1. Fe₉Co₇ (No. 221): r2SCAN ΔH_f -0.20 eV per atom
2. BaCa₂Ti₂O₇ (No. 139): r2SCAN density 4.66 g/cm^3, formation energy ΔE_cp relative to the most competing phases 26 meV/atom, cohesive energy per atom 6.32 eV per atom
3. Cs₂CoO₃ (No. 64): HSE06 calculated minimum direct band gap 3.10 eV
4. Sr3(AsO4)2 (R-3m): HSE06 calculated band-gap energy 6.15 eV